DFT results

## non-crystalline ZrO2, one He atom, bottleneck of one cell, ring = 4 Zr + 4 O, d(bottleneck center–nearest atom) = 1.62 Å in the unperturbed host, guest–host d_min = 1.90 Å for He···O
r2SCAN+rVV10 results
remark: not checked against measurements; a learned potential made the glass
barrier to permeation (highest point of the easiest path through the glass, relative to the free gas): 1.55 eV
barrier to diffusion (highest point of the easiest path through the glass, relative to the lowest site): 1.40 eV
zero-point correction to the barrier to permeation: 0.08 eV

## near-interface Ga dangling bond with three N back-bonds at Si3N4 on both polar faces of Al0.25Ga0.75N, 0.6 Å into the Al0.25Ga0.75N from interface 1, the metal face, (0001), of Al0.25Ga0.75N against Si3N4, total charge 0, reaction: Ga-H + H′2 → Ga-H′ + HH′
HISS results
remark: one path at one site in one model; the bonds that change differ from those named; not checked against measurements
forward barrier: 0.82 eV
reverse barrier: 0.82 eV
reaction energy (final less initial state): 0.00 eV

## gas-phase reaction Sc(NMe2)3 + H2O → Sc(NMe2)2(OH) + HNMe2
ωB97M-V results
remark: not checked against measurements; the saddle lies below the separated products; the reactants first form a complex; the barrier from the reactants' complex may be much higher
activation enthalpy at 298 K (one step, from separated reactants): -85.9 kJ/mol
Gibbs energy of activation at 298 K and 1 bar (one step, from separated reactants): -43 kJ/mol
Gibbs energy of activation at 500 K and 1 bar (one step, from separated reactants): -14 kJ/mol
Gibbs energy of activation at 700 K and 1 bar (one step, from separated reactants): 16 kJ/mol
activation entropy at 298 K and 1 bar (one step, from separated reactants): -143 J/(mol K)

## α-cristobalite SiO2(101) surface with 4.9 NH2 groups per nm², 1.63 nm² of surface per supercell
r2SCAN+rVV10 results
remark: the slab has a lower form; the surface is metastable, as it has a lower form
highest occupied level of the slab (relative to vacuum): -5.94 eV
lowest unoccupied level of the slab (relative to vacuum): -0.50 eV